the a-Hf0.7Ta0.3O2.15/4H-SiC interface was studied in r²SCAN with hybrid band edges (remark: a learned potential made the glass), where its VBO (barrier for holes) equals 2.064 eV. Within r²SCAN with hybrid band edges, amorphous Ca0.7Y0.3O0.84N0.21 on GaN (remark: a learned potential made the glass) is found to have a VBO (barrier for holes) of -0.627 eV.